First-principles data

Within CCSD(T)//ωB97X-D3(BJ), gaseous SOCl (name: chlorooxosulfur) (remark: not checked against measurements; a ground state's spin is unsure) is found to have an anion vertical detachment energy of 4.17 eV.